perovskite BaZrO₃ with 2 Nb substituting for Zr and 1 Ba vacancy per 8 formula units, lowest arrangement found, stress-free, space group R-3m, pseudocubic axes a ≤ b ≤ c by DFT (LDA) (remark: not checked against measurements) -> cell length a 4.108 Å, unit cell parameter b 4.108 Å, c-axis lattice constant 4.108 Å, V/Z 69.30 Å3, mean angle subtended at a shared anion by adjacent octahedral cations 174.5 degrees, largest departure of a unit-cell angle from 90° 0.2 degrees
GaN, layered hexagonal, buckling suppressed by constraint, cation-site dopants Be (8.33%) and Si (8.33%), stress-free, one quasi-random Ga40Be4Si4N48 cell by DFT-r2SCAN (remark: not checked against measurements) -> a-axis lattice parameter 3.236 Å, c-axis lattice parameter 4.747 Å
GaN, layered hexagonal, buckling suppressed by constraint, cation-site dopants Li (12.5%) and Hf (25%), stress-free, one quasi-random Ga30Hf12Li6N48 cell by DFT-r2SCAN (remark: not checked against measurements) -> a-axis lattice parameter 3.449 Å, c-axis lattice parameter 4.603 Å
rock salt AlN with In on 16.7% of the cation sites and Y on 16.7% of the cation sites, stress-free, one quasi-random Al32In8Y8N48 cell by DFT-r2SCAN (remark: not checked against measurements) -> a-axis lattice parameter 4.363 Å
rs-GaN with 16.7 cation% Ca and 8.33 cation% Nb, stress-free, one quasi-random Ga36Ca8Nb4N48 cell by DFT-PBEsol (remark: not checked against measurements) -> a-axis lattice parameter 4.429 Å
perovskite BaTiO3 with 4 La for Ba and 4 Sc for Ti in 8 formula units, one quasi-random cell, stress-free, space group Cc, pseudocubic axes a ≤ b ≤ c by DFT-PBEsol (remark: not checked against measurements) -> cell length a 3.999 Å, unit cell parameter b 3.999 Å, c-axis lattice constant 4.023 Å, V/Z 64.33 Å3, mean angle subtended at a shared anion by adjacent octahedral cations 162.1 degrees, largest departure of a unit-cell angle from 90° 0.3 degrees
rs-AlN with 25 cation% Be and 25 cation% Ti, stress-free, one quasi-random Al24Be12Ti12N48 cell by DFT-r2SCAN (remark: not checked against measurements) -> a-axis lattice parameter 4.089 Å
rock salt Al0.75Sc0.25N with Mg on 8.33% of the cation sites and Si on 8.33% of the cation sites, stress-free, one quasi-random Al28Sc12Si4Mg4N48 cell by DFT (LDA) (remark: not checked against measurements) -> a-axis lattice parameter 4.143 Å
Al,H-codoped polar orthorhombic ZrO₂ (Pca2₁) with Al on 3.12% of cation sites and H on 1.56% of anion sites, stress-free, one quasi-random Zr31AlO63H cell by DFT-HSE06 (remark: not checked against measurements) -> a-axis lattice parameter 5.267 Å, b-axis lattice parameter 5.044 Å, c-axis lattice parameter 5.065 Å
AlN, layered hexagonal, buckling suppressed by constraint, cation-site dopants Ca (8.33%) and Hf (8.33%), clamped to the wurtzite phase's (0001) plane at -1% biaxial strain, one quasi-random Al40Ca4Hf4N48 cell by r2SCAN+rVV10 (remark: not checked against measurements) -> a-axis lattice parameter 3.171 Å, c-axis lattice parameter 4.607 Å
GaN, layered hexagonal, buckling suppressed by constraint, cation-site dopants Zn (25%) and W (8.33%), stress-free, one quasi-random Ga32Zn12W4N48 cell by DFT-r2SCAN (remark: not checked against measurements) -> a-axis lattice parameter 3.341 Å, c-axis lattice parameter 4.774 Å
(In, P) co-doped rutile TiO₂ with 1 In and 1 P on Ti sites in 16 formula units, lowest arrangement found, stress-free, space group Cm, the ideal rutile cell's axes a ≤ b by r2SCAN+rVV10 (remark: not checked against measurements) -> cell length a 4.594 Å, unit cell parameter b 4.594 Å, c-axis lattice constant 2.952 Å, V/Z 31.14 Å3, largest departure of a unit-cell angle from 90° 0.9 degrees
Sc,H-codoped polar orthorhombic Hf₀.₅Zr₀.₅O₂ (Pca2₁) with Sc on 6.25% of cation sites and H on 3.12% of anion sites, stress-free, one quasi-random Hf15Zr15Sc2O62H2 cell by DFT-PBEsol (remark: not checked against measurements) -> a-axis lattice parameter 5.231 Å, b-axis lattice parameter 5.031 Å, c-axis lattice parameter 5.059 Å
rock salt AlN with Be on 18.8% of the cation sites and compensating vacancies on 6.25% of the N sites, stress-free, one quasi-random Al39Be9N45 cell by DFT-PBEsol (remark: not checked against measurements) -> a-axis lattice parameter 4.028 Å
GaN, layered hexagonal, buckling suppressed by constraint, cation-site dopants Ca (16.7%) and Si (16.7%), clamped to the wurtzite phase's (0001) plane at 0% biaxial strain, one quasi-random Ga32Ca8Si8N48 cell by DFT (LDA) (remark: not checked against measurements) -> a-axis lattice parameter 3.207 Å, c-axis lattice parameter 5.053 Å
wurtzite Zn0.67Mg0.33O with La on 4.17% of the cation sites and compensating vacancies on 2.08% of the cation sites, stress-free, one quasi-random Zn29Mg16La2O48 cell by DFT-HSE06 (remark: not checked against measurements) -> a-axis lattice parameter 3.302 Å, c-axis lattice parameter 5.148 Å
Sc-doped BaZrO₃ perovskite with 1 Sc on Zr sites and 1 interstitial hydrogen per 8 f.u., lowest arrangement found, stress-free, space group Pm, pseudocubic axes a ≤ b ≤ c by DFT-PBEsol (remark: not checked against measurements) -> cell length a 4.156 Å, unit cell parameter b 4.184 Å, c-axis lattice constant 4.198 Å, V/Z 72.99 Å3, mean angle subtended at a shared anion by adjacent octahedral cations 171.3 degrees, largest departure of a unit-cell angle from 90° 0.5 degrees
rock-salt MgO with 4 Al for Mg and 2 Mg vacancies in 16 formula units, lowest arrangement found, stress-free, space group C2/m, pseudocubic axes a ≤ b ≤ c by DFT-PBEsol (remark: not checked against measurements) -> cell length a 4.134 Å, unit cell parameter b 4.143 Å, c-axis lattice constant 4.158 Å, V/Z 17.80 Å3, largest departure of a unit-cell angle from 90° 0.1 degrees
(111) superlattice composed of the perovskites CaTiO₃ and CaZrO₃, 3 and 1 cation planes in turn, stress-free, space group P21/c, pseudocubic axes a ≤ b ≤ c by DFT-PBEsol (remark: not checked against measurements) -> cell length a 3.843 Å, unit cell parameter b 3.858 Å, c-axis lattice constant 3.858 Å, V/Z 57.19 Å3, mean angle subtended at a shared anion by adjacent octahedral cations 151.2 degrees, largest departure of a unit-cell angle from 90° 1.3 degrees
cubic zinc-blende AlN with 12.5% of the cations substituted by Ga and 12.5% by Gd, stress-free, one quasi-random Al36Ga6Gd6N48 cell by DFT-r2SCAN (remark: not checked against measurements) -> a-axis lattice parameter 4.503 Å
polar orthorhombic (Pca21) Hf0.5Zr0.5O2 with Al on 3.12% of the cation sites, Gd on 3.12% of the cation sites and compensating vacancies on 1.56% of the O sites, stress-free, one quasi-random Hf15Zr15AlGdO63 cell by DFT-PBEsol (remark: not checked against measurements) -> a-axis lattice parameter 5.249 Å, b-axis lattice parameter 5.046 Å, c-axis lattice parameter 5.076 Å
rock-salt Zn₀.₆₇Mg₀.₃₃O with 8.33% Ga substitution and 4.17% compensating cation vacancies (both per cation site), stress-free, one quasi-random Zn26Mg16Ga4O48 cell by DFT (LDA) (remark: not checked against measurements) -> a-axis lattice parameter 4.187 Å
polar orthorhombic (Pca21) HfO2 with Sr on 3.12% of the cation sites, compensating vacancies on 1.56% of the O sites and uncompensated vacancies on 3.12% of the O sites, stress-free, one quasi-random Hf31SrO61 cell by DFT-HSE06 (remark: not checked against measurements) -> a-axis lattice parameter 5.256 Å, b-axis lattice parameter 5.034 Å, c-axis lattice parameter 5.072 Å
(110) superlattice composed of the perovskites SrTiO₃ and SrZrO₃, 2 and 2 cation planes in turn, stress-free, space group Pc, pseudocubic axes a ≤ b by DFT-PBEsol (remark: not checked against measurements) -> cell length a 3.985 Å, unit cell parameter b 3.985 Å, c-axis lattice constant 4.040 Å, V/Z 64.16 Å3, mean angle subtended at a shared anion by adjacent octahedral cations 160.7 degrees
cubic zinc-blende Al₀.₆₇Sc₀.₃₃N with 4.17% of the cations substituted by Zn and 4.17% by Hf, stress-free, one quasi-random Al28Sc16Hf2Zn2N48 cell by r2SCAN+rVV10 (remark: not checked against measurements) -> a-axis lattice parameter 4.562 Å
cubic zinc-blende AlN with 8.33% of the cations substituted by B and 8.33% by Gd, stress-free, one quasi-random Al40B4Gd4N48 cell by DFT (LDA) (remark: not checked against measurements) -> a-axis lattice parameter 4.356 Å
polar orthorhombic (Pca21) ZrO₂ with Tb on 18.8% of the cation sites and compensating vacancies on 4.69% of the O sites, stress-free, one quasi-random Zr26Tb6O61 cell by DFT-PBEsol (remark: not checked against measurements; the polar phase is strongly distorted; a more distorted form of the stress-free polar phase is lower) -> a-axis lattice parameter 5.235 Å, b-axis lattice parameter 5.125 Å, c-axis lattice parameter 5.159 Å
(001) superlattice composed of the perovskites SrTiO₃ and CaTiO₃, 1 and 3 cation planes in turn, stress-free, space group Pmc21, pseudocubic axes a ≤ b by DFT-PBEsol (remark: not checked against measurements) -> cell length a 3.834 Å, unit cell parameter b 3.834 Å, c-axis lattice constant 3.819 Å, V/Z 56.14 Å3, mean angle subtended at a shared anion by adjacent octahedral cations 157.0 degrees, largest departure of a unit-cell angle from 90° 0.7 degrees
rocksalt Al₀.₇₅Sc₀.₂₅N co-doped with 2.08% Be on the cation sublattice and 2.08% O on the anion sublattice, stress-free, one quasi-random Al35Sc12BeN47O cell by DFT-r2SCAN (remark: not checked against measurements) -> a-axis lattice parameter 4.175 Å
layered hexagonal (held flat) AlN with Zn on 25% of the cation sites and Mo on 8.33% of the cation sites, stress-free, one quasi-random Al32Zn12Mo4N48 cell by DFT (LDA) (remark: not checked against measurements; an electronic state is unsure) -> a-axis lattice parameter 3.314 Å, c-axis lattice parameter 4.271 Å
GaN in the flat-layer P6_3/mmc-type hexagonal structure (planarity imposed), 33.3% of cation sites occupied by Gd, clamped to the wurtzite phase's (0001) plane at 0% biaxial strain, one quasi-random Ga32Gd16N48 cell by r2SCAN+rVV10 (remark: not checked against measurements) -> a-axis lattice parameter 3.404 Å, c-axis lattice parameter 5.328 Å
GaN, layered hexagonal, buckling suppressed by constraint, cation-site dopants Mg (16.7%) and Ti (16.7%), clamped to the wurtzite phase's (0001) plane at -2% biaxial strain, one quasi-random Ga32Mg8Ti8N48 cell by r2SCAN+rVV10 (remark: not checked against measurements) -> a-axis lattice parameter 3.164 Å, c-axis lattice parameter 5.050 Å